{"formula": "Ru4Ni", "sg": "Immm", "xc": "optB86b-vdW", "density of states within about 0.2 eV of the Fermi energy [states/eV per atom]": 0.976}
{"formula": "AgCu9", "sg": "C2/m", "case": "(010) surface, 7.2 Å film", "xc": "PBEsol", "remark": "doubtful", "density of states within about 0.2 eV of the Fermi energy [states/eV per atom]": 0.321}
{"formula": "RhTi7(100) surface", "sg": "Immm", "case": "film 6.1 angstroms in thickness", "xc": "HISS", "density of states within about 0.2 eV of the Fermi energy [states/eV per atom]": 0.710}
{"formula": "Co4Mn(110) surface", "sg": "I4/m", "case": "film 11.6 angstroms in thickness", "xc": "PBEsol", "remark": "doubtful", "density of states within about 0.2 eV of the Fermi energy [states/eV per atom]": 1.444, "spin polarization around the Fermi energy [%]": -25.82, "largest atomic spin magnetic moment [μ_B]": 2.290}
{"formula": "AlTi2(10-10) surface", "sg": "P-62m", "case": "film 4.3 angstroms in thickness", "xc": "LDA", "density of states within about 0.2 eV of the Fermi energy [states/eV per atom]": 1.016}
{"formula": "SiY3", "case": "(010) slab, around 14 Å in thickness", "xc": "r2SCAN", "density of states within about 0.2 eV of the Fermi energy [states/eV per atom]": 1.100}
{"formula": "Ga2MgY2", "sg": "P4/mbm", "xc": "r2SCAN", "density of states within about 0.2 eV of the Fermi energy [states/eV per atom]": 0.624}
{"formula": "Cu2IrMg3(10-10) surface", "sg": "P-3m1", "case": "film 3.8 angstroms in thickness", "xc": "LDA", "remark": "doubtful", "density of states within about 0.2 eV of the Fermi energy [states/eV per atom]": 0.317}
{"formula": "CoNi2Si5W(11-20) surface", "sg": "P3m1", "case": "film 7.5 angstroms in thickness", "xc": "PBEsol", "density of states within about 0.2 eV of the Fermi energy [states/eV per atom]": 0.492}
{"formula": "AlCaGa2Mg", "case": "(100) slab, thickness of about 11 Å, with substitution of the outermost Al by Sn", "xc": "HISS", "density of states within about 0.2 eV of the Fermi energy [states/eV per atom]": 0.311}
{"formula": "Ag2RhSr4", "case": "(110) slab, slab thickness of about 13 Å, indexed in the ordered cell, Sr atoms nearest the surface replaced with Ba", "xc": "BEEF-vdW", "density of states within about 0.2 eV of the Fermi energy [states/eV per atom]": 0.694}
{"formula": "CaIn2Ir4Sn4", "case": "(001) film, about 14 Å thick (on the ordered crystal's own axes), with Si for the outermost Sn", "xc": "HSE06", "density of states within about 0.2 eV of the Fermi energy [states/eV per atom]": 0.306}
{"formula": "Rh3Ru", "sg": "P63/mmc", "xc": "rev-vdW-DF2", "density of states within about 0.2 eV of the Fermi energy [states/eV per atom]": 1.408}
{"formula": "PdSbF6", "sg": "Fm-3m", "xc": "MGGAC", "density of states within about 0.2 eV of the Fermi energy [states/eV per atom]": 0.757}
{"formula": "NiSe4V2(010) surface", "sg": "C2/m", "case": "film 6.7 angstroms in thickness", "xc": "LDA", "density of states within about 0.2 eV of the Fermi energy [states/eV per atom]": 0.898}
{"formula": "AgY5", "sg": "P4/mmm", "xc": "BLYP", "density of states within about 0.2 eV of the Fermi energy [states/eV per atom]": 1.523}